InGaZnO$_{4}$ quenched into the amorphous state at 3 K ps⁻¹, O atom (bonded to 2 In and 1 Ga; to 2 In, 1 Ga and 1 Zn without the defect; 2.71 Å from the defect) at an O vacancy (charge 0; the missing O was bonded to 3 In and 1 Zn; nearest metals In at 1.4 Å, In at 2.0 Å, In at 2.7 Å, Zn at 2.7 Å and Ga at 3.1 Å) by LAK on r2SCAN geometries (remark: such values missed their lab check; a learned potential made the glass; it may ionize in a larger cell) => oxygen-17 quadrupolar coupling C_Q 2.81 MHz